Simulation summary

1:1:1 F/NC/P-terminated Si(111) surface (ε = +3%) / LDA (remark: counted from the hydrogen-terminated face) / added surface stress: 1.44 N/m